{"formula": "tetragonal Sc₂Mg₂IrIn₆", "sg": "P4/mmm, tetragonal", "xc": "DFT-r2SCAN", "abs. cross section per particle volume (small sphere in water, 400–700 nm) [μm²/μm³]": 16, "abs. cross section per particle volume (small sphere in water, 700–1350 nm) [μm²/μm³]": 4.8}
{"formula": "tetragonal Y₄Mg₃Pd", "sg": "P4/mmm, tetragonal", "xc": "DFT-r2SCAN", "abs. cross section per particle volume (small sphere in water, 400–700 nm) [μm²/μm³]": 23, "abs. cross section per particle volume (small sphere in water, 700–1350 nm) [μm²/μm³]": 7.5}
{"formula": "monoclinic CaNi₂Si₃", "sg": "C2/m, monoclinic", "xc": "DFT-r2SCAN", "abs. cross section per particle volume (small sphere in water, 400–700 nm) [μm²/μm³]": 17, "abs. cross section per particle volume (small sphere in water, 700–1350 nm) [μm²/μm³]": 6.1}
{"formula": "triclinic NbO₂", "sg": "P1̄, triclinic", "xc": "DFT-r2SCAN", "abs. cross section per particle volume (small sphere in water, 400–700 nm) [μm²/μm³]": 14, "abs. cross section per particle volume (small sphere in water, 700–1350 nm) [μm²/μm³]": 10}
{"formula": "monoclinic TiPd₂Cu₂", "sg": "C2/m, monoclinic", "xc": "DFT-r2SCAN", "abs. cross section per particle volume (small sphere in water, 400–700 nm) [μm²/μm³]": 10, "abs. cross section per particle volume (small sphere in water, 700–1350 nm) [μm²/μm³]": 4.0}
{"formula": "cubic NbRuRhZn", "sg": "F4̄3m, cubic", "xc": "DFT-r2SCAN", "abs. cross section per particle volume (small sphere in water, 400–700 nm) [μm²/μm³]": 6.0, "abs. cross section per particle volume (small sphere in water, 700–1350 nm) [μm²/μm³]": 2.9}
{"formula": "hexagonal Sc₄GeSiC₂", "sg": "P6̄m2, hexagonal", "xc": "DFT-r2SCAN", "abs. cross section per particle volume (small sphere in water, 400–700 nm) [μm²/μm³]": 19, "abs. cross section per particle volume (small sphere in water, 700–1350 nm) [μm²/μm³]": 5.5}
{"formula": "tetragonal TiNbAl₂", "sg": "P4/mmm, tetragonal", "xc": "DFT-r2SCAN", "abs. cross section per particle volume (small sphere in water, 400–700 nm) [μm²/μm³]": 16, "abs. cross section per particle volume (small sphere in water, 700–1350 nm) [μm²/μm³]": 5.6}
{"formula": "orthorhombic YRuCu", "sg": "Cmcm, orthorhombic", "xc": "DFT-r2SCAN", "abs. cross section per particle volume (small sphere in water, 400–700 nm) [μm²/μm³]": 14, "abs. cross section per particle volume (small sphere in water, 700–1350 nm) [μm²/μm³]": 4.5}
{"formula": "Ga2Al2Sn", "sg": "I4/mmm", "xc": "DFT-r2SCAN", "abs. cross section per particle volume (small sphere in water, 400–700 nm) [μm²/μm³]": 4.6, "abs. cross section per particle volume (small sphere in water, 700–1350 nm) [μm²/μm³]": 1.7}
{"formula": "Zr8In", "sg": "I4/mmm", "xc": "DFT-r2SCAN", "abs. cross section per particle volume (small sphere in water, 400–700 nm) [μm²/μm³]": 15, "abs. cross section per particle volume (small sphere in water, 700–1350 nm) [μm²/μm³]": 4.2}
{"formula": "cubic CaPd₃", "sg": "Pm3̄m, cubic", "xc": "DFT-r2SCAN", "abs. cross section per particle volume (small sphere in water, 400–700 nm) [μm²/μm³]": 18, "abs. cross section per particle volume (small sphere in water, 700–1350 nm) [μm²/μm³]": 5.2}
{"formula": "orthorhombic YHfAu₆", "sg": "Pmm2, orthorhombic", "xc": "DFT-r2SCAN", "abs. cross section per particle volume (small sphere in water, 400–700 nm) [μm²/μm³]": 20, "abs. cross section per particle volume (small sphere in water, 700–1350 nm) [μm²/μm³]": 5.9}
{"formula": "orthorhombic Pd₅PtAl₆", "sg": "Immm, orthorhombic", "xc": "DFT-r2SCAN", "abs. cross section per particle volume (small sphere in water, 400–700 nm) [μm²/μm³]": 33, "abs. cross section per particle volume (small sphere in water, 700–1350 nm) [μm²/μm³]": 1.2}
{"formula": "tetragonal V₃Cr₂Fe", "sg": "P4/mmm, tetragonal", "xc": "DFT-r2SCAN", "abs. cross section per particle volume (small sphere in water, 400–700 nm) [μm²/μm³]": 8.0, "abs. cross section per particle volume (small sphere in water, 700–1350 nm) [μm²/μm³]": 4.4}
{"formula": "tetragonal Cu₅InGe", "sg": "P4/mmm, tetragonal", "xc": "DFT-r2SCAN", "abs. cross section per particle volume (small sphere in water, 400–700 nm) [μm²/μm³]": 26, "abs. cross section per particle volume (small sphere in water, 700–1350 nm) [μm²/μm³]": 2.7}
{"formula": "NdPd2O4", "sg": "I41/a", "xc": "DFT-r2SCAN", "abs. cross section per particle volume (small sphere in water, 400–700 nm) [μm²/μm³]": 5.0, "abs. cross section per particle volume (small sphere in water, 700–1350 nm) [μm²/μm³]": 15}
{"formula": "tetragonal BaCoRuP₂", "sg": "I4̄m2, tetragonal", "xc": "DFT-r2SCAN", "abs. cross section per particle volume (small sphere in water, 400–700 nm) [μm²/μm³]": 18, "abs. cross section per particle volume (small sphere in water, 700–1350 nm) [μm²/μm³]": 5.8}
{"formula": "cubic CrNiRuAl", "sg": "F4̄3m, cubic", "xc": "DFT-r2SCAN", "abs. cross section per particle volume (small sphere in water, 400–700 nm) [μm²/μm³]": 11, "abs. cross section per particle volume (small sphere in water, 700–1350 nm) [μm²/μm³]": 3.6}
{"formula": "orthorhombic ScHfZn₄", "sg": "Pmmm, orthorhombic", "xc": "DFT-r2SCAN", "abs. cross section per particle volume (small sphere in water, 400–700 nm) [μm²/μm³]": 21, "abs. cross section per particle volume (small sphere in water, 700–1350 nm) [μm²/μm³]": 6.4}
{"formula": "tetragonal CaSc₃Pt₄", "sg": "P4/mmm, tetragonal", "xc": "DFT-r2SCAN", "abs. cross section per particle volume (small sphere in water, 400–700 nm) [μm²/μm³]": 35, "abs. cross section per particle volume (small sphere in water, 700–1350 nm) [μm²/μm³]": 4.5}
{"formula": "CaPd5Sn", "sg": "P4/mmm", "xc": "DFT-r2SCAN", "abs. cross section per particle volume (small sphere in water, 400–700 nm) [μm²/μm³]": 18, "abs. cross section per particle volume (small sphere in water, 700–1350 nm) [μm²/μm³]": 6.0}
{"formula": "Y2Pd3Ge4", "sg": "Cmce", "xc": "DFT-r2SCAN", "abs. cross section per particle volume (small sphere in water, 400–700 nm) [μm²/μm³]": 18, "abs. cross section per particle volume (small sphere in water, 700–1350 nm) [μm²/μm³]": 4.9}
{"formula": "orthorhombic La₃Mg₂Pt₃In", "sg": "Amm2, orthorhombic", "xc": "DFT-r2SCAN", "abs. cross section per particle volume (small sphere in water, 400–700 nm) [μm²/μm³]": 22, "abs. cross section per particle volume (small sphere in water, 700–1350 nm) [μm²/μm³]": 6.6}